Relaxed structures from a DFT study of a recoiling Se atom in WSe2; 2H polytype, bonded to 3 W, 150-atom cell at 0 K, at r2SCAN+rVV10's lattice, 38° from pointing at a bonded neighbour, on a line that passes 1.0 Å from the Se atom 3.1 Å ahead

They can include metastable forms, forms that only their symmetry keeps from distorting, and reference structures, such as a clean host or a free molecule. Many lattices were held, and may come from another functional. Learned potentials proposed many of the starting structures, and made any amorphous part.

A supercell after a recoil (100 Se and 50 W atoms), relaxed in r2SCAN:
150
Lattice="6.6108 5.7251 -13.1797 1.6527 8.5876 13.1797 16.5269 0 0" pbc="T T T"
Se 8.165 6.659 -11.567
Se 11.439 6.653 -11.552
Se 14.715 6.671 -11.619
W 17.991 4.782 -10.148
W 21.455 4.792 -10.096
W 14.738 4.736 -9.988
W 16.402 7.623 -9.991
W 19.708 7.599 -9.996
W 8.15 4.733 -9.926
W 11.448 4.742 -9.895
W 9.797 7.604 -9.881
W 13.096 7.607 -9.903
W 23.009 7.61 -9.934
Se 19.737 3.783 -8.699
Se 16.436 3.826 -8.386
Se 18.042 6.613 -8.392
Se 6.453 3.805 -8.311
Se 13.133 3.802 -8.256
Se 8.117 6.64 -8.25
Se 14.783 6.635 -8.298
Se 21.341 6.614 -8.327
Se 9.787 3.797 -8.23
Se 11.456 6.647 -8.223
Se 18.963 4.266 -6.586
Se 11.462 4.731 -4.931
Se 14.815 4.723 -4.852
Se 8.08 4.812 -4.855
Se 9.705 7.575 -4.895
Se 13.132 7.577 -4.907
Se 21.436 10.337 -4.883
Se 8.109 10.363 -4.9
Se 11.448 10.446 -4.921
Se 14.79 10.444 -4.912
Se 18.119 10.407 -4.888
Se 19.828 7.541 -4.789
Se 16.483 7.564 -4.839
Se 4.885 4.785 -4.718
Se 18.078 4.754 -4.478
W 9.809 3.796 -3.257
W 11.446 6.632 -3.265
W 9.792 9.479 -3.251
W 13.113 9.498 -3.262
W 13.112 3.786 -3.244
W 14.78 6.639 -3.203
W 8.058 6.699 -3.164
W 6.521 9.361 -3.18
W 16.432 9.494 -3.224
W 19.78 9.473 -3.192
W 16.357 3.734 -3.079
W 6.533 3.814 -3.127
W 4.969 6.686 -3.071
W 18.104 6.727 -3.056
W 3.276 3.751 -3.002
Se 9.835 1.873 -1.606
Se 13.106 1.856 -1.607
Se 11.453 4.737 -1.596
Se 9.806 7.581 -1.578
Se 13.087 7.601 -1.591
Se 8.148 10.438 -1.587
Se 11.459 10.436 -1.595
Se 14.762 10.456 -1.59
Se 18.092 10.469 -1.58
Se 21.44 10.458 -1.573
Se 9.807 13.267 -1.576
Se 13.13 13.267 -1.559
Se 16.402 1.799 -1.497
Se 6.554 1.851 -1.521
Se 14.697 4.748 -1.507
Se 8.218 4.774 -1.533
Se 16.377 7.641 -1.492
Se 3.221 1.79 -1.438
Se 18.057 4.742 -1.411
Se 4.925 4.773 -1.404
Se 6.554 7.612 -1.391
Se 19.805 7.625 -1.445
Se 21.39 12.358 1.438
Se 11.431 1.006 1.459
Se 14.781 0.998 1.497
Se 6.553 9.455 1.528
Se 19.664 9.452 1.514
Se 17.982 12.347 1.464
Se 8.229 12.351 1.514
Se 3.187 3.789 1.648
Se 6.484 3.797 1.635
Se 9.787 3.838 1.591
Se 13.104 3.835 1.598
Se 16.415 3.816 1.623
Se 4.84 6.628 1.633
Se 8.164 6.639 1.631
Se 18.044 6.634 1.634
Se 11.457 6.664 1.637
Se 14.746 6.657 1.642
Se 9.83 9.493 1.621
Se 13.096 9.498 1.636
Se 16.371 9.486 1.605
Se 11.469 12.363 1.617
Se 14.71 12.357 1.589
W 21.367 10.369 3.097
W 8.143 10.472 3.227
W 18.063 10.475 3.194
W 4.838 4.738 3.309
W 8.143 4.741 3.293
W 11.444 4.746 3.279
W 14.756 4.745 3.292
W 18.06 4.74 3.307
W 6.505 7.606 3.267
W 9.801 7.6 3.302
W 13.102 7.604 3.315
W 16.404 7.601 3.298
W 19.703 7.609 3.265
W 11.455 10.469 3.297
W 14.748 10.469 3.28
Se 13.094 3.739 4.915
Se 9.803 3.751 4.925
Se 4.839 6.674 4.944
Se 6.465 9.546 4.876
Se 9.771 9.531 4.939
Se 16.442 9.544 4.92
Se 19.733 9.558 4.867
Se 3.183 3.783 4.976
Se 6.498 3.777 4.963
Se 16.397 3.762 4.95
Se 11.446 6.636 4.971
Se 14.759 6.643 4.973
Se 8.137 6.653 4.959
Se 18.07 6.662 4.96
Se 13.109 9.524 4.968
Se 13.133 7.568 8.235
Se 16.44 7.589 8.246
Se 3.213 7.617 8.289
Se 6.51 7.624 8.295
Se 9.817 7.598 8.261
Se 8.14 10.504 8.345
Se 11.448 10.472 8.251
Se 14.794 10.463 8.261
Se 18.117 10.49 8.337
Se 4.894 10.502 8.422
W 1.544 6.614 9.914
W 4.859 6.624 9.934
W 8.169 6.634 9.929
W 11.482 6.628 9.911
W 14.793 6.614 9.903
W 9.824 9.505 9.938
W 13.121 9.495 9.897
W 16.438 9.489 9.937
W 3.218 9.499 10.012
W 6.524 9.489 10.025
Se 9.833 7.583 11.58
Se 13.138 7.587 11.557
Se 16.424 7.566 11.572

A supercell after a recoil (100 Se and 50 W atoms), relaxed in r2SCAN:
150
Lattice="6.6108 5.7251 -13.1797 1.6527 8.5876 13.1797 16.5269 0 0" pbc="T T T"
Se 18.085 6.701 -11.57
Se 21.401 6.702 -11.581
Se 8.188 6.666 -11.546
Se 11.487 6.657 -11.524
Se 14.78 6.681 -11.539
W 18.095 4.745 -9.977
W 21.403 4.765 -9.978
W 11.483 4.749 -9.868
W 8.183 4.754 -9.898
W 14.794 4.754 -9.91
W 9.829 7.61 -9.87
W 13.134 7.61 -9.858
W 16.44 7.614 -9.872
W 19.748 7.615 -9.892
W 23.052 7.612 -9.892
Se 19.764 3.761 -8.373
Se 6.5 3.784 -8.284
Se 16.466 3.758 -8.304
Se 9.819 3.794 -8.214
Se 13.155 3.784 -8.232
Se 14.796 6.638 -8.211
Se 18.104 6.613 -8.25
Se 21.398 6.626 -8.25
Se 8.166 6.652 -8.216
Se 11.478 6.656 -8.195
Se 11.457 4.736 -4.931
Se 14.806 4.709 -4.885
Se 8.081 4.814 -4.854
Se 9.697 7.607 -4.885
Se 13.101 7.604 -4.932
Se 16.456 7.585 -4.915
Se 19.839 7.574 -4.853
Se 18.111 10.446 -4.912
Se 21.446 10.376 -4.871
Se 11.425 10.488 -4.86
Se 14.764 10.476 -4.906
Se 18.114 4.702 -4.828
Se 4.878 4.803 -4.789
Se 8.109 10.405 -4.842
W 9.808 3.802 -3.253
W 11.443 6.643 -3.269
W 14.767 6.652 -3.262
W 13.11 9.498 -3.251
W 16.435 9.504 -3.263
W 13.107 3.783 -3.248
W 16.432 3.78 -3.16
W 18.09 6.639 -3.214
W 8.052 6.71 -3.17
W 6.512 9.377 -3.159
W 9.777 9.484 -3.205
W 19.762 9.489 -3.224
W 6.507 3.814 -3.15
W 3.213 3.895 -3.053
W 4.975 6.706 -3.133
Se 9.832 1.895 -1.582
Se 13.069 1.895 -1.558
Se 11.458 4.751 -1.598
Se 14.735 4.764 -1.573
Se 9.799 7.564 -1.567
Se 13.103 7.586 -1.603
Se 16.41 7.612 -1.593
Se 11.467 10.41 -1.551
Se 14.779 10.432 -1.589
Se 21.404 10.443 -1.558
Se 18.08 10.457 -1.594
Se 6.591 1.901 -1.466
Se 4.905 4.816 -1.451
Se 8.2 4.781 -1.548
Se 18.03 4.796 -1.474
Se 19.749 7.598 -1.547
Se 8.128 10.408 -1.519
Se 13.145 13.254 -1.465
Se 22.998 13.304 -1.525
Se 3.226 1.896 -1.401
Se 16.348 1.9 -1.439
Se 6.529 7.604 -1.406
Se 9.792 13.243 -1.429
Se 4.916 6.598 1.535
Se 18.034 6.601 1.538
Se 6.599 9.494 1.493
Se 16.36 9.499 1.533
Se 19.717 9.505 1.46
Se 18.062 12.45 1.52
Se 21.408 12.457 1.481
Se 3.221 3.775 1.633
Se 6.542 3.775 1.646
Se 13.124 3.807 1.645
Se 16.422 3.788 1.629
Se 8.215 6.627 1.621
Se 11.488 6.642 1.648
Se 14.755 6.639 1.628
Se 9.878 9.499 1.603
Se 13.118 9.508 1.63
Se 8.213 12.4 1.576
Se 11.498 12.382 1.64
Se 14.771 12.393 1.628
Se 9.836 3.798 1.654
W 19.741 7.516 3.116
W 18.009 10.52 3.111
W 21.46 10.512 3.057
W 6.524 7.614 3.211
W 16.439 7.612 3.239
W 8.201 10.471 3.207
W 8.18 4.744 3.312
W 11.482 4.747 3.325
W 14.784 4.743 3.306
W 18.08 4.747 3.271
W 4.88 4.75 3.276
W 9.837 7.612 3.295
W 13.13 7.611 3.308
W 11.485 10.472 3.299
W 14.78 10.465 3.27
Se 19.723 9.507 4.518
Se 6.507 9.556 4.808
Se 4.851 6.697 4.883
Se 8.146 6.685 4.937
Se 14.813 6.67 4.949
Se 18.116 6.68 4.887
Se 9.803 9.533 4.939
Se 16.474 9.53 4.885
Se 3.215 3.815 4.95
Se 6.512 3.808 4.973
Se 9.827 3.79 4.986
Se 13.142 3.781 4.978
Se 16.448 3.791 4.96
Se 11.477 6.665 4.981
Se 13.143 9.525 4.964
Se 20.575 9.985 6.622
Se 9.795 7.613 8.294
Se 13.138 7.582 8.266
Se 16.449 7.596 8.334
Se 14.796 10.446 8.289
Se 11.446 10.471 8.269
Se 3.174 7.614 8.43
Se 6.478 7.639 8.369
Se 18.098 10.423 8.424
Se 8.122 10.485 8.367
Se 4.888 10.488 8.726
W 11.474 6.639 9.925
W 13.114 9.507 9.928
W 1.532 6.608 10.034
W 4.844 6.641 10.035
W 8.153 6.639 9.969
W 14.778 6.624 9.953
W 9.818 9.527 9.966
W 16.401 9.507 10.022
W 6.594 9.471 10.134
W 3.14 9.466 10.177
Se 9.833 7.591 11.604
Se 13.113 7.597 11.59
